Formula  Symmetry  System  Theory  Remark  Result
amorphous GaZnO_x (Ga/Zn = 1/5)  -  O atom (bonded to 1 Ga and 2 Zn; 2.74 Å from the defect) at an O vacancy holding one H (charge -1; as H on metal; the missing O was bonded to 4 Zn; nearest metals Zn at 1.6 Å, Zn at 1.8 Å, Zn at 2.1 Å, Zn at 2.3 Å and Zn at 3.1 Å)  HSE06 on r2SCAN geometries  such values missed their lab check; a learned potential made the glass; it may ionize in a larger cell; metals trap two of the electrons, and in HSE06 such forms are almost never as stable as charge +1  C_Q (e²qQ/h) of ¹⁷O 4.99 MHz
Mo(110) (clean surface)  -  surface Mo atom (bonded to 10 Mo, and to 2 C of the adsorbate; level with the adsorbate-free surface's top heavy atom; one of 3 alike) beside intact adsorbed Ru(acac)3, 0.65 nm⁻² coverage  PBEsol ΔSCF on r2SCAN+rVV10 geometries  its lab check passed, but had no case like this; partly dissociated, with a bond stretched by over 18%; at best metastable, as a reacted form is lower  Mo 3d5/2 core-level binding energy (CLBE, Fermi-level reference, aligned to one measured peak) 227.66 eV; Mo 3d5/2 core-level shift with respect to the substrate line -0.24 eV
baddeleyite (zirconium oxide)  -  Ta in an interstitial position  r2SCAN  -  Bader charge of the Ta atom in charge state -1 1.32 e
amorphous In-Ga oxide (In:Ga = 2:1)  -  O atom (bonded to 1 In and 2 Ga at 1.86 to 2.01 Å), defect-free, quenched sample 6  r2SCAN  such values missed their lab check; a learned potential made the glass  C_Q (e²qQ/h) of ¹⁷O 4.51 MHz; η (EFG) 0.02
gas-phase dissociative ionization e⁻ + Co(MeCp)(C4H6) → Co(C4H6)⁺ + MeCp + 2 e⁻  -  ligand: butadiene  B2GP-PLYP-D3(BJ)//ωB97X-D3(BJ)  not checked against measurements  thermodynamic energy threshold E_thr at 0 K 11.23 eV
4H-SiC  P63mc  Al on Si's site next to interstitial C, 4H polytype, charge +1, on the Si site with 4 C at 1.89 to 1.90 Å and the C site with 4 Si at 1.89 Å, atom: Si with 4 C at 1.84 to 1.88 Å, 2.6 Å from the defect  r2SCAN ΔSCF  such values missed their lab check; the frozen core may make Si's shifts 10 to 20% too large  Si 2p BE shift referenced to the same crystallographic site in the pristine host 0.83 eV; Si 2p core-level shift with respect to the site-averaged pristine bulk value 0.85 eV; Si 2p initial-state CLS vs. the equivalent site in defect-free bulk 0.86 eV; core-hole screening component of the silicon 2p XPS chemical shift vs. the same crystallographic site in the defect-free crystal -0.03 eV
(Mg, Si) co-doped layered hexagonal AlN with 16.7% Mg and 16.7% Si on the cation sites, layers held flat  -  pinned to the wurtzite polymorph's (0001) surface mesh, biaxial in-plane strain of 0%, cation disorder from a single Al32Mg8Si8N48 SQS  r2SCAN+rVV10  not checked against measurements  a 3.116 Å; lattice constant c 4.445 Å
H-covered AlN(000-1)  -  neutral As atom on N's site, H on three top atoms in four, 1.00 nm² cell  r2SCAN+rVV10  includes a rearrangement of the surface; charges from the smooth valence density  Bader charge of the As atom (in the top atomic layer (a covered site)) -1.17 e; Bader charge of the As atom (in the top atomic layer (a threefold site)) -2.08 e; Bader charge of the As atom (in the third atomic layer) -2.19 e; Bader charge of the As atom (in the fifth atomic layer) -2.20 e
Si (silicon)  -  Ni-S pair (Ni_i–S_Si), Cs-symmetric defect, net charge 0  PBEsol at r2SCAN's lattice  -  length of the S–Ni bond at the defect center in a supercell of 64 lattice sites with single-k-point sampling 2.199 Å
Hf0.5Zr0.5O2:La,Cl (P21/c monoclinic) with 6.25% cation-site La and 3.12% anion-site Cl  -  no applied stress, one SQS realization with cell contents Hf15Zr15La2O62Cl2  r2SCAN+rVV10  -  mean La charge state from Bader partitioning, positive for electron loss 2.15 e; mean Hf charge state from Bader partitioning, positive for electron loss 2.71 e; mean Zr charge state from Bader partitioning, positive for electron loss 2.67 e; mean O charge state from Bader partitioning, positive for electron loss -1.35 e; mean Cl charge state from Bader partitioning, positive for electron loss -0.71 e
bare β-Ga2O3(010)  -  reaction TiCl4 → TiCl3* + Cl* (dissociative adsorption), 1.37 nm² surface cell  RPBE//r2SCAN+rVV10  r2SCAN+rVV10 missed its lab check on barriers; a higher saddle may lie on the way; a lower path may exist; other bonds change too; the saddle covers only a later part of the step; the saddle covers only part of the step  activation energy of the reverse reaction 0.47 eV
an As vacancy near the interface of Al2O3 on As-terminated In0.5Ga0.5As(001)  -  9.7 Å into the In0.5Ga0.5As from interface 1, the upper As-terminated (001) face of In0.5Ga0.5As against Al2O3, at a site bonded to 2 Ga + 2 In  TASK  one site in one model; a metastable level in HSE06; the same calculation in HSE06 missed its lab check  defect transition level (+1/0) above EV of In0.5Ga0.5As 0.62 eV
CH3CH2OH* → CH3CHOH* + H*, Ir(111), 2.5 Me-amd nm⁻² precoverage  -  1.61 nm² cell, Me-amd: N,N'-dimethylacetamidinate  RPBE//rev-vdW-DF2  it binds differently on the clean surface; the clean surface's cell may differ in width  ΔΔE_TS (covered − clean, each vs. gas phase) 0.62 eV
vacancy-compensated Sc-doped Pca2₁ HfO2, Sc on 6.25% of cation sites and vacancies on 1.56% of O sites  -  in-plane cell vectors of the polar phase's (111) plane scaled by 0% biaxial strain, own orientation of lowest energy, one special quasi-random Hf30Sc2O63 cell  LDA  not checked against measurements  shortest axis of the pseudocubic unit cell 4.982 Å; intermediate pseudocubic lattice parameter 5.008 Å; long-axis lattice parameter of the pseudocubic cell 5.172 Å
reaction Si2H6* → 2 SiH3* on Si-terminated tetragonal MoSi2(112) precovered with 3.6 (Cp) per nm²  -  surface cell area 1.65 nm²  harmonic transition-state theory on r2SCAN+rVV10//rev-vdW-DF2  the same calculation in rev-vdW-DF2 missed its lab check on clean surfaces' barriers; the layer rearranges into a higher form than its reference, and a lower one may exist; the barrier may be too high, as the path starts above the reactants' lowest state; the search may have missed a lower arrangement of the layer  common logarithm of the rate constant of the back reaction in s⁻¹ per site, at 300 °C and unit coverages -4.9
clean m-HfO2(001)  -  C atom (bonded to 2 C and O) of intact adsorbed hexafluoroacetylacetone (enol), 0.95 nm⁻² coverage  r2SCAN+rVV10  the surface is metastable, as it has a lower form; at best metastable, as a reacted form is lower; a bond of the surface opens  minimum C–C bond length 1.33 Å; longest C–C bond length 1.51 Å; r(C-O) 1.33 Å; height above the topmost non-hydrogen atom of the adsorbate-free surface 1.7 Å